Computed values

[r2SCAN meta-GGA] indium aluminum arsenide (InAl₃As₄) (P4̄3m), Ir-on-Al substitution, alloy with ordered site occupancies: Bader charge of the Ir atom (defect charge +2) = -0.18 e, Bader charge of the Ir atom (defect charge +1) = -0.18 e